Computed values

triclinic Bi₃NbO₈ (P1̄) was studied in r²SCAN, where its bulk modulus equals 103 GPa.